DFT results

monoclinic Co3CuAl4 (#10)
functional: DFT (r2SCAN)
lattice constant a: 4.058 Å
lattice constant b: 2.801 Å
lattice constant c: 8.415 Å
density: 6.103 g/cm³
mean distance to the nearest neighbour: 2.438 Å
β of the conventional cell: 97.90 °

cubic Ba3BiO (#221), biaxial ε∥ = +1%, (111) plane
functional: MN12-SX
computed band gap: 0.00 eV

tetragonal Ge3SnSe2Te2 (#99)
functional: DFT (r2SCAN)
density: 5.870 g/cm³
mean distance to the nearest neighbour: 2.712 Å
lattice constant a: 4.190 Å
lattice constant c: 12.08 Å
mean distance from the Ge site to its 6 nearest neighbours: 2.987 Å

K2PdF3Cl (Amm2)
functional: DFT (PBEsol)
formation energy: -1.98 eV/atom